DFT results

crystal; system; method; remark; d(O–S) [Å]; perpendicular height above the outermost heavy atom of the adsorbate-free substrate [Å]
bare Rh(111); "O atom (in OS; bonded to S) of reacted SOCl2 (split into OS (on Rh) and 2 × Cl (on Rh)), coverage 1.01 per nm²"; r²SCAN+rVV10; other products may be lower; 1.46; 3.0